Within HSE06 ΔSCF on r²SCAN geometries, a substitutional rhodium impurity at the zirconium site in baddeleyite (ZrO2) (charge -3, atom: Zr with 7 O at 2.07 to 2.32 Å and 1 Rh at 2.72 Å, 2.7 Å from the defect) (remark: such values missed their lab check, which had only other elements) is found to have a ΔBE(Zr 3d) vs. defect-free bulk of -1.07 eV.